First-principles data

Task: estimate the r2SCAN ΔSCF on r2SCAN+rVV10 geometries result for an O atom (in C6H20HfN3O3Zr; bonded to H, Hf and Zr) of the adsorbed product of the step Hf-O-H* + Zr(NMe2)4 → Hf-O-Zr(NMe2)3* + HNMe2 (earlier: HfCl4 binds at O-H and loses Cl as HCl, then H2O replaces the grafted group's Cl with OH, releasing HCl (three times)) on α-cristobalite SiO2(101) with 4.9 single silanols per nm² (coverage 0.61 per nm²) (remark: its lab check passed, but had no case like this; the product may have lower forms).
Answer: O 1s binding energy (referenced to the vacuum level of the adsorbate-free surface, calibrated to one measured line) 537.72 eV, ΔBE(O 1s) vs. the substrate peak -0.25 eV, initial-state contribution to the O 1s core-level shift relative to the substrate peak -0.02 eV and final-state (screening) contribution to the O 1s binding energy shift from the substrate line -0.23 eV

Q: What does HSE06 ΔSCF on r2SCAN+rVV10 geometries give for a surface O atom (bonded to 3 Hf, and to Si of the adsorbate; 1.1 Å below the adsorbate-free surface's top heavy atom) beside the adsorbed product of the step O-H* + Si2Cl6 → O-Si(SiCl3)Cl2* + HCl (SiCl3 = trichlorosilyl) on hydroxylated (-111) surface of monoclinic HfO2 with 2.3 terminal and 2.3 bridging OH groups per nm² (at a coverage of 0.76/nm²) (remark: its lab check passed, but had no case like this; the product may have lower forms)?
A: The O 1s binding energy (referenced to the vacuum level of the adsorbate-free surface, calibrated to one measured line) is 535.84 eV and the ΔBE(O 1s) vs. the substrate peak is 0.64 eV.

Task: estimate the HSE06 ΔSCF on r2SCAN+rVV10 geometries result for a surface O atom (bonded to 2 Al, and to B of the adsorbate; 0.5 Å above the adsorbate-free surface's top heavy atom; one of 2 alike) beside reacted BCl3 (split into BCl2 (on Al and O) and Cl (on Al)) on bare α-Al2O3 (0001) substrate (at a coverage of 0.73/nm²) (remark: its lab check passed, but had no case like this; other products may be lower).
Answer: O 1s binding energy (referenced to the vacuum level of the adsorbate-free surface, calibrated to one measured line) 536.72 eV and ΔBE(O 1s) vs. the substrate peak 1.49 eV

Task: estimate the HSE06 ΔSCF on r2SCAN+rVV10 geometries result for a surface O atom (bonded to H and 2 Ga; 1.8 Å below the adsorbate-free surface's top heavy atom) beside reacted F2 (split into F (on Ga and Zn) and F (on Ga)) on a-InGaZnO4 with OH coverage of 6.9 nm⁻² (at a coverage of 0.86/nm²) (remark: its lab check passed, but had no case like this; one small patch, and a learned potential made the glass; the surface is metastable, as it has a lower form; other products may be lower).
Answer: O 1s binding energy (referenced to the vacuum level of the adsorbate-free surface, calibrated to one measured line) 536.22 eV and ΔBE(O 1s) vs. the substrate peak 1.69 eV